Within DFT (PBEsol), MgZnSn [P6₃/mmc] is found to have a lowest optical phonon at the zone centre (negative if imaginary) of 49.42 cm⁻¹.
Within PET-OMat-S (machine-learned potential), HfWO₅ [Cm] is found to have a lowest optical phonon at the zone centre (negative if imaginary) of 34.50 cm⁻¹.
NbVN [P4/nmm] was studied in DFT (PBEsol), where its lowest optical phonon at the zone centre (negative if imaginary) equals 145.6 cm⁻¹.
1T-PtSe₂ [P3̄m1] was studied in rev-vdW-DF2, where its lowest optical phonon at the zone centre (negative if imaginary) equals 158.9 cm⁻¹.
Within PET-OMat-S (machine-learned potential), Mo4TaN4 [I4/m] is found to have a lowest optical phonon at the zone centre (negative if imaginary) of -69.31 cm⁻¹.
Within PET-OMat-S (machine-learned potential), ordered Hf₁.₅Ti₀.₅Au₃ [Amm2] is found to have a lowest optical phonon at the zone centre (negative if imaginary) of -40.12 cm⁻¹.
VRe₇ [P4/mmm] was studied in HSE12, where its lowest optical phonon at the zone centre (negative if imaginary) equals -33.61 cm⁻¹.
Within PET-OMat-S (machine-learned potential), Ta₄Nb₂C₃ [P3m1] is found to have a lowest optical phonon at the zone centre (negative if imaginary) of 45.34 cm⁻¹.
BaSrHgPb [F4̄3m] was studied in DFT (PBEsol), where its lowest optical phonon at the zone centre (negative if imaginary) equals 41.14 cm⁻¹.
Within SevenNet-l3i5 (machine-learned potential), LiLaTi₂O₆ [R3] is found to have a lowest optical phonon at the zone centre (negative if imaginary) of 79.90 cm⁻¹.
K4PtP2 [R-3m] was studied in PET-OMat-S (machine-learned potential), where its lowest optical phonon at the zone centre (negative if imaginary) equals 58.13 cm⁻¹.
Within MACE-MPA-0 (machine-learned potential), Sr₂CuSb₂O₈ [C2/m] is found to have a lowest optical phonon at the zone centre (negative if imaginary) of -82.52 cm⁻¹.
Ir5GaAl4 [P4/mmm] was studied in DFT (PBEsol), where its lowest optical phonon at the zone centre (negative if imaginary) equals 55.89 cm⁻¹.
Within MACE-MPA-0 (machine-learned potential), BaSrLiRuO₆ [F4̄3m] is found to have a lowest optical phonon at the zone centre (negative if imaginary) of -59.79 cm⁻¹.
FeNi6 [R-3m] was studied in MACE-MPA-0 (machine-learned potential), where its lowest optical phonon at the zone centre (negative if imaginary) equals 63.72 cm⁻¹.
TiRuNi3Si3 [Amm2] was studied in MACE-MPA-0 (machine-learned potential), where its lowest optical phonon at the zone centre (negative if imaginary) equals -38.35 cm⁻¹.
SnZn₂F₆ [P6̄2m] was studied in SevenNet-0 (machine-learned potential), where its lowest optical phonon at the zone centre (negative if imaginary) equals 71.83 cm⁻¹.
Within DFT (PBEsol), CsPo [P6₃/mmc] is found to have a lowest optical phonon at the zone centre (negative if imaginary) of 43.97 cm⁻¹.
Within DFT (PBEsol), CeSi₂ [I4₁/amd] is found to have a lowest optical phonon at the zone centre (negative if imaginary) of 115.0 cm⁻¹.
In2AlP3 [Imm2] was studied in DFT (PBEsol), where its lowest optical phonon at the zone centre (negative if imaginary) equals 66.75 cm⁻¹.
V₂Ni₂Au [P4/mbm] was studied in SevenNet-l3i5 (machine-learned potential), where its lowest optical phonon at the zone centre (negative if imaginary) equals 44.90 cm⁻¹.
ZrTaN₂ [Pmma] was studied in DFT (PBEsol), where its lowest optical phonon at the zone centre (negative if imaginary) equals 108.0 cm⁻¹.
Within SevenNet-l3i5 (machine-learned potential), BaSnHf2O6 [Pmm2] is found to have a lowest optical phonon at the zone centre (negative if imaginary) of 18.96 cm⁻¹.
LiNa₂VSe₄ [I4̄2m] was studied in PET-OMat-S+D3(BJ) (machine-learned potential), where its lowest optical phonon at the zone centre (negative if imaginary) equals -65.83 cm⁻¹.